First-principles data

Calculations on Hf2N2S in P63/mmc with DFT-PBEsol yield a harmonic average of the effective mass of holes over crystal directions of 0.422 mₑ, a G_Hill of 80.44 GPa, an E_Hill of 210.7 GPa, a C11 of 304.2 GPa and a C12 of 172.5 GPa.
With DFT (r2SCAN), we obtain for tetragonal Y2AsO2 in #139 a lowest zone-centre optic mode frequency (negative when imaginary) of 66.39 1/cm.
With PET-OMAD-S (machine-learned potential), we obtain for CuGeSb in P213 (remark: without LO-TO splitting) a highest phonon wavenumber at q = 0 (without LO–TO splitting) of 214 1/cm.
With HISS, we obtain for TlScF6 in R-3 (at 20 GPa) an average volume per atom of 11.4 Å³/atom.
With HSE03, we obtain for hexagonal YPd2Al in #194 (shear strain of +2.25% between the [11-20] and [1-100] directions) a theoretical energy gap of 0.00 eV.
With DFT (r2SCAN), we obtain for CoAlGe in P4/nmm (-1% biaxial strain in the (110) plane) a lowest zone-centre optic mode frequency (negative when imaginary) of 147.4 1/cm.
Calculations on triclinic TlHHfF6 in #1 with SevenNet-0 (machine-learned potential) yield an incompressibility of 10 GPa.
Calculations on monoclinic ScIn2SbTe6 in #6 with r2SCAN+rVV10 (remark: without LO-TO splitting) yield a highest phonon wavenumber at q = 0 (without LO–TO splitting) of 220 1/cm.
With r2SCAN+SOC, we obtain for orthorhombic BePbS2 in #26 a theoretical energy gap of 1.29 eV.
Calculations on ScPt2In in Fm-3m with DFT (r2SCAN) yield a crystal density of 13.01 g/cc, an avg. NN distance rNN of 2.835 Å, a lattice parameter a of 6.548 Å and an avg. NN distance at the Pt site (8 neighbors) of 2.835 Å.
With hybrid DFT (HSE06), we obtain for monoclinic SrInClBr2 in #11 (under biaxial strain of +2.4% in the (001) plane, other dimensions fixed) a theoretical smallest direct gap of 3.858 eV.
With DFT-PBEsol, we obtain for tetragonal Pd5CdAs in #123 an electronic DOS in a window of about ±0.2 eV centered on the Fermi energy of 0.351 states/eV per atom.